DFT results

α-cristobalite SiO$_{2}$(101) with a single-silanol density of 4.9 nm⁻², band of the Si-O stretch of OH bonded to Si (mixed with the bend of OH bonded to Si; motion of the slab's own bonds; the higher in wavenumber of 2 such; one mode per cell) at the reacting site after the step O-Hf(C5H5)(NMe2)2* → O-HfH(C5H5)(NMe2)* + MeN=CH2 (earlier: HfCp(NMe2)3 binds at O-H and loses NMe2 as HNMe2), in-plane cell area of 1.6 nm²; rev-vdW-DF2 (remark: such values missed their lab check in r2SCAN+rVV10; the product may have lower forms); harmonic vibrational frequency 964 cm-1
polar orthorhombic hafnium(IV) oxide in Pca2$_{1}$, C atom occupying an O lattice site neighboring an Y atom occupying a Hf lattice site (C$_\text{O}$–Y$_\text{Hf}$), charge 0, at a 4-fold site of O, C1 symmetry, local vibrational mode: the only one, mainly a stretch of O-C; DFT-r2SCAN; fractional contribution of the defect's carbon atom to the kinetic energy of the mode 0.61; mode kinetic energy fraction on O at 1.46 Å from the defect's C 0.36